Q: What does transition-state theory on rev-vdW-DF2//r2SCAN+rVV10 give for the reaction N-H* + Ru(EtCp)2 → N-Ru(EtCp)* + EtCpH (Ru(EtCp)2 = bis(ethylcyclopentadienyl)ruthenium) on aminated monoclinic HfO2(001), with 3.8 bridging NH2 and 3.8 bridging OH per nm² (1.06 nm² cell, gas at 10 Pa) (remark: this method missed its lab check on sticking probabilities; crowded by its periodic images; the slab has a lower form; with estimated vibrations)?
A: The log10 of the rate constant of the reaction from the adsorbed state in s⁻¹ (250 °C) is -10.2.

Q: What does transition-state theory on HSE06-D3(BJ)//r2SCAN+rVV10 give for the reaction Ir(MeCp)(chd) → Ir(MeCp)* + chd (Ir(MeCp)(chd) = (1,3-cyclohexadiene)(methylcyclopentadienyl)iridium) on amorphous SiO2 film surface with an areal OH density of 4.1/nm² (1.45 nm² slab cell, gas phase at 10 Pa) (remark: r2SCAN+rVV10 missed its lab check on sticking probabilities; one patch of a glass that a learned potential made; the products lie above the transition state; the slab has a lower form; with estimated vibrations)?
A: The log10 of the rate constant of the reaction from the adsorbed state in s⁻¹ (250 °C) is -8.4.

Task: estimate the transition-state theory on rev-vdW-DF2//r2SCAN+rVV10 result for the reaction Co(CO)3(NO) → O* + C3CoNO3* on bare Cu(111) (0.88 nm² cell, gas at 10 Pa) (remark: this method missed its lab check on sticking probabilities).
Answer: log10 of the rate constant of the reaction from the adsorbed state in s⁻¹ (250 °C) 6.1, log10 of the reverse rate constant in s⁻¹ (250 °C) -0.5 and log10 of the forward rate per site in s⁻¹, ignoring the reverse reaction (250 °C) -3.6

Q: What does transition-state theory on rev-vdW-DF2//r2SCAN+rVV10 give for the reaction Ru(acac)3 → Ru(acac)2* + acac* (Ru(acac)3 = tris(acetylacetonato)ruthenium) at a full inhibitor layer of (dimethylamino)trimethylsilane (bound by SiMe3(NMe2) → SiC5H14N* + ½ H2; 1.9 per nm²) on clean Ru(0001) (1.57 nm² slab cell, gas phase at 10 Pa) (remark: not checked against measurements; from a constrained structure, not a true saddle; the inhibitors move aside, over an unknown barrier; with estimated vibrations)?
A: The log10 of the rate constant of the reaction from the adsorbed state in s⁻¹ (250 °C) is -30.4.